First-principles data

We ran r2SCAN+rVV10 on AgHg2GaTe4 in I-42m and found that its LTC in the direction of easiest heat flow at 300 K from the phonon Boltzmann equation at the r2SCAN level is 0.59 W m-1 K-1.
We ran DFT-r2SCAN on Pd3Ag8 in C2/m and found that its net magnetization is 0.00 μB per atom.
We ran r2SCAN's harmonic phonons, and in part a learned potential's expansion of a structure that it relaxed and DFT didn't on orthorhombic Zn2MgS3 in Cmc21 and found that its zero-point correction to Eg calculated with r2SCAN phonons is -171 meV, its band-gap shift ΔEg at 300 K from the static-lattice value, using r2SCAN phonons is -298 meV and its temperature derivative of the energy gap at T ≈ 300 K, with r²SCAN phonons is -0.661 meV/K.
When rhombohedral Sb2Se2S in R-3m is calculated with Boltzmann equation in r2SCAN+rVV10, the mean phonon Γ/ω at 300 K (r2SCAN BTE) is 16.80 %.
When orthorhombic Ag2SrSiSe4 in I222 is calculated with DFT-HSE06, the theoretical electronic band gap is 0.97 eV.
When monoclinic Sb3Se2(10-1) surface in C2/m is calculated with r2SCAN+rVV10 (remark: perhaps lowered by a distortion), the surface energy σ is 0.26 J m⁻².
When the (10-11) surface of BaMg2P2 in P-3m1 is calculated with DFT-r2SCAN, the surface energy σ is 0.52 J m⁻².
When monoclinic Ga2AgNaO4 in P21 (bands: hse06, direction: fastest, kelvin: 300, field: 300, length: 50) is calculated with ensemble Monte Carlo (on r2SCAN's valleys corrected by HSE06), the electron vd (300 kV/cm) is 2.05 10⁷ cm/s, the ensemble-averaged electron energy at a field strength of 300 kV/cm is 0.286 eV, the average electron velocity over the first 50 nm at 300 kV/cm is 1.90 10⁷ cm/s and the electron mobility parallel to the electric field (Monte Carlo) is 160 cm2/V·s.
We ran DFT-r2SCAN on monoclinic ScSr2F7 in P21/c and found that its modulus of elasticity in shear is 38 GPa and its Young's modulus of elasticity is 98 GPa.
We ran DFT-PBEsol on NbCoSi in Pnma and found that its phonon-limited electrical resistivity at 300 K in the lowest-resistivity direction is 39.71 micro-ohm cm, its maximum-to-minimum directional resistivity ratio is 1.97, its phonon-limited electrical resistivity at 77 K from the Ziman formula is 5.03 micro-ohm cm, its temperature coefficient of resistivity (TCR) due to electron-phonon scattering at 300 K is 0.399 % per K, its Drude relaxation time at 300 K is 38.7 fs and its ħω_p (PBEsol) is 1.55 eV.
When cubic SnPdMgLi in F-43m is calculated with the Boltzmann equation for a metal (on r2SCAN's electron-phonon coupling, with PBEsol's spin-orbit correction), the electronic mean free path ℓ at T = 300 K from r²SCAN, with any spin–orbit coupling correction included is 14.8 nm, the intrinsic (phonon-limited) resistivity ρe-ph at T = 300 K (r²SCAN plus SOC correction, if any) is 8.62 micro-ohm cm, the line resistivity at 8 nm linewidth and 300 K (square cross-section, r2SCAN with any spin-orbit coupling correction) is 21.6 micro-ohm cm, the Drude relaxation time at 300 K is 13.6 fs, the ratio of worst-direction to best-direction resistivity in r2SCAN, after any SOC correction is 1.00 and the phonon-limited resistivity at 300 K along the most conductive direction (r2SCAN, with any spin-orbit correction) is 8.62 micro-ohm cm.
We ran DFT-r2SCAN on rhombohedral Sr6BiAlB6O18 in R-3 and found that its density is 4.68 g/cc, its energy relative to the most stable decomposition products is -11 meV per atom and its atomization energy per atom is 6.21 eV atom⁻¹.